Simulation summary

Crystal & Space group & System & Functional & Remark & Result & observed \\
\hline
LiCaCl3 & Cmc21 & +3.38% shear strain between [001] and [010] & DD-PBE0 & - & calculated E$_{g}$ (direct) 8.252 eV & - \\
U$_{2}$RuGa$_{8}$ & P4/mmm, tetragonal & +2.4% uniaxial strain parallel to [001] & PBEsol+SOC & not the ground state; doubtful & magnetic moment 0.22 Bohr magnetons per atom & - \\
Cs$_{3}$MoO$_{8}$ & I$\bar{4}$2m, tetragonal & - & r2SCAN & - & calculated E$_{gap}$ 1.96 eV & - \\
Ba$_{4}$Au$_{2}$O & P2$_{1}$/m, monoclinic & - & MS-B86bl & - & calculated E$_{gap}$ 0.00 eV & - \\
NbPt3S8 & P-3m1 & - & r2SCAN+rVV10 & - & D(E) averaged from about 0.4 eV below to about 0.4 eV above E$_{F}$ 0.178 states/eV per atom & - \\
Bi$_{4}$Ge$_{3}$O$_{12}$ & I4/mmm, tetragonal & +1.5% uniaxial strain parallel to [110] & HSE06+D3(BJ) & - & E$_{onset}$ (α = 10 μm⁻¹) 4.815 eV; reflectivity R(λ = 589 nm) 16.62 %; refractive index at 589 nm 2.376; imaginary part of the refractive index at 589 nm 0.000; refractive index at 193 nm 2.981; imaginary part of the refractive index at 193 nm 1.711 & Bi4Ge3O12 (I-43d): refractive index 2.15 (undoped) \\
Ga$_{2}$Te$_{2}$ClBr & P1, triclinic & chemically ordered, P1 & r2SCAN+D4 & - & hole eff. mass (directional harmonic avg.) 0.525 m_0; relative energy E$_{rel}$ (reference: Cm ordering) 0.520 meV atom⁻¹ & - \\
Mo3Rh & Pm-3n & -0.75% biaxial strain in the (110) plane & r2SCAN & - & D(E) averaged from about 0.2 eV below to about 0.2 eV above E$_{F}$ 1.214 states/eV per atom; strain energy per atom 2.380 meV atom⁻¹; mean biaxial stress (tension positive) -3.127 GPa & - \\
CoSnTe & P2$_{1}$/c, monoclinic & fixed RhSnTe cell & sX-LDA & - & E$_{onset}$ (α = 10 μm⁻¹) 0.656 eV; reflectivity R(λ = 589 nm) 51.99 %; refractive index at 589 nm 4.148; imaginary part of the refractive index at 589 nm 2.839; refractive index at 193 nm 0.997; imaginary part of the refractive index at 193 nm 1.953 & - \\
CsMnFeO$_{6}$ & P$\bar{3}$1c, trigonal & - & r2SCAN & not the ground state & density 4.099 g/cm³; average nearest-neighbour interatomic distance 1.950 Å; lattice parameter a 4.905 Å; lattice parameter c 13.21 Å & - \\
Ta2Mo3C2N3 & P3m1 & - & PBEsol+DMFT & - & largest screened d-shell local moment in the paramagnetic phase 0.056 μB; max. instantaneous d moment 1.706 μB; quasiparticle mass renormalization 1.071 & - \\
CaLaY$_{2}$Te$_{4}$ & Imma, orthorhombic & Imma configuration, 62% heteroatomic pairs & optB86b-vdW & doubtful: it includes the strain energy of another functional's geometry & heat of formation -1.49 eV atom⁻¹ & - \\